Computed values

[DFT-PBEsol] amorphous SiO2 with a surface OH density of 4.1 nm⁻², band of the bend of OH bonded to Si (mixed with the Si-O stretch of OH bonded to Si; motion of the slab's own bonds; one mode per cell) at the reacting site after the step O-H* + SiHCl3 → O-SiHCl2* + HCl, supercell cross-section 1.5 nm² (remark: not checked against measurements; one small patch, and a learned potential made the glass; the product may have lower forms; rough, from few k-points): IR intensity per cell summed over both in-plane directions = 380 km/mol